With RPBE, we obtain for W at the Σ7 (321)[1̄11] STGB of bcc Mo (solute coverage of one atom per 0.93 nm²) (remark: the same calculation in r2SCAN missed its lab check) an impurity segregation energy from substitutional solution in bulk molybdenum, energetically most favourable site (negative if bound) of 0.02 eV.